DFT results

Within r2SCAN, ordered Ba0.25Sr0.75HN (Imm2, no. 44) is found to have an ε(0) of 13.4.